When Sc_{Nb} in ordered NbW₀.₅Mo₀.₅ in P2/m, no. 10 (with 6.25% scandium) is calculated with AM05, the N(E) within ~0.4 eV of EF is 0.761 states/eV per atom.
When Sc₈Cu₃AgAl₄ in Pm3̄m, no. 221 is calculated with DFT-LDA, the N(E) within ~0.4 eV of EF is 0.830 states/eV per atom.
When Ag_{Ru} (8-fold site) in Ru₃Ga₄ in C2/m, no. 12 (6.67% Ag-doped, under -0.5% (100) epitaxial strain) is calculated with DFT (PBE), the N(E) within ~0.4 eV of EF is 0.684 states/eV per atom.
When As_{Si} in LaCu₂Si₂ in I4/mmm, no. 139 (substitution level 1/10) is calculated with revPBE+D3(BJ), the N(E) within ~0.4 eV of EF is 0.227 states/eV per atom.
When Hf substituting for Zr (next to 6 N) in Zr4CN3 in R-3m (25% Hf) is calculated with DFT (PBEsol), the N(E) within ~0.4 eV of EF is 0.299 states/eV per atom.
We ran DFT (PBEsol) on neutral V_{Se} (next to 4 In and 2 Sb) in a sheet of InSbSe₃ (20-atom supercell) (remark: doubtful) and found that its N(E) within ~0.4 eV of EF is 0.178 states/eV per atom.
When neutral V_{N} (next to 3 Hf and 3 Zr) in ordered Hf₀.₆Zr₀.₄N in C2/m, no. 12 (30-atom supercell) is calculated with r2SCAN meta-GGA, the N(E) within ~0.4 eV of EF is 0.330 states/eV per atom.
We ran DFT (PBEsol) on Ga substituting for Si (site 3 of 4) in HfTiSi4 in Amm2 (25% Ga) and found that its N(E) within ~0.4 eV of EF is 0.293 states/eV per atom.